In the lab, CuI (F-43m) shows a band gap of 2.95 eV (298 K) and a density of 5.62 g/cm³ (288 to 298 K). In the lab, CuI (sphalerite, F-43m) shows a band gap of 3.06 eV (298 K). At the HSE06+D3 level, CuI (P-3m1, no. 164) shows a computed Eg (direct) of 2.96 eV, a computed band gap with SOC of 2.66 eV, a mass per unit volume of 6.25 g/cm^3 and an energy relative to competing phases of 7 meV per atom.
According to hybrid DFT (HSE06), Sr3GeI2 (C2/m, no. 12) has a computed Eg (direct) of 1.19 eV and a computed band gap with SOC of 1.03 eV.
At the hybrid DFT (HSE06) level, Sr2AlNbO6 (Fm-3m, no. 225) shows a computed Eg (direct) of 4.52 eV.
At the hybrid DFT (HSE06) level, Pb2Y2O7 (Fd-3m, no. 227) shows a computed Eg (direct) of 2.32 eV.
According to hybrid DFT (HSE06), pyrite-type SiN2 has a computed Eg (direct) of 7.32 eV.
According to hybrid DFT (HSE06), CaCeTiN3 (C2/c, no. 15) has a computed Eg (direct) of 1.96 eV and a computed band gap with SOC of 1.92 eV.
Experiment gives SrBi2O6 (P-31m) a band gap of 1.93 eV (PbSb2O6 type). According to hybrid DFT (HSE06), SrBi2O6 (P-31m, no. 162) has a computed Eg (direct) of 2.95 eV and a computed band gap with SOC of 2.84 eV.
At the hybrid DFT (HSE06) level, GeOF2 (Pnma) shows a computed Eg (direct) of 5.29 eV.
At the hybrid DFT (HSE06) level, brownmillerite Sr2In2O5 (Ima2) shows a computed Eg (direct) of 2.31 eV and a computed band gap with SOC of 2.30 eV.
At the hybrid DFT (HSE06) level, ZnAlCrS4 (P4122) shows a computed Eg (direct) of 2.89 eV.
According to r2SCAN+rVV10, BeGaAsTe (Pmm2, no. 25) has a computed Eg (direct) of 1.66 eV.
According to hybrid DFT (HSE06), Li6Nb2O7 (P-1, no. 2) has a computed Eg (direct) of 1.45 eV.